Computed values

Formula & Space group & Method & Minimum optical phonon frequency ω_min at the Γ point (imaginary modes negative) [cm^-1] \\
\hline
Zr₂Mo₃Si₄ & P2₁/c, no. 14 & PBEsol & 114.6 \\
HfPt₂S₆ & R-3, no. 148 & rVV10 & -38.40 \\